DFT results

## Ga7N2P2Sb3 (R3m)
r2SCAN results
density: 5.308 g/cm³
mean distance to the nearest neighbour: 2.272 Å
lattice constant a: 3.892 Å
lattice constant c: 67.50 Å
mean distance from the Ga site to its first shell of neighbours: 2.407 Å